Simulation summary

HSE gives a V_As+F defect near the interface of a pseudomorphic In₀.₅Ga₀.₅As film on InP(001) (0.8 Å into the In0.5Ga0.5As from interface 1) (remark: one site in one model; not checked against measurements) an Eb (>0 bound) vs. interstitial F at 8.2 Å in In₀.₅Ga₀.₅As, EF = E_VBM(In₀.₅Ga₀.₅As) of 2.17 eV.